According to r2SCAN ΔSCF on r2SCAN+rVV10 geometries, a surface Ir atom (bonded to 9 Ir, and to C of the adsorbate; 0.1 Å above the adsorbate-free surface's top heavy atom; one of 2 alike) beside intact adsorbed CoCp2 on bare Ir(111) (coverage 0.98 per nm²) (remark: its lab check passed, but had no case like this; partly dissociated, with a bond stretched by over 18%; may be in another magnetic state) has a core-level Ir 4f7/2 binding energy (from the Fermi level, calibrated to one measured line) of 60.43 eV, a core-level Ir 4f7/2 binding-energy shift (relative to the substrate's own line) of -0.38 eV, an initial-state part of the Ir 4f7/2 shift (relative to the substrate's own line) of -0.48 eV and a final-state (screening) part of the Ir 4f7/2 shift (relative to the substrate's own line) of 0.10 eV.